PBEsol run on Nb3WMo2, (001) slab, slab thickness ca. 14 Å, Miller indices {110} in the underlying cubic lattice, Co substitution at the outermost Mo positions finished: work function = 4.4 eV
HSE06 run on Zr4NiBi2(101) slab in I4/mcm, no. 140, t_film = 9.2 Å finished: work function = 3.5 eV